Calculated properties

| Compound | Space group | Case | Functional | Root-mean-square displacement of Sb along one axis at 298 K by r2SCAN with dispersion forces [Å] |
|---|---|---|---|---|
| Zn₂Sn₂SbAs₃ | C2 | - | r2SCAN+rVV10, harmonic | 0.1041 |
| GaAlSbAs | R3m | - | r2SCAN+rVV10, harmonic | 0.0967 |
| Ni₇SbAs₂ | P6₃cm | element: Sb | r2SCAN+rVV10, harmonic | 0.0927 |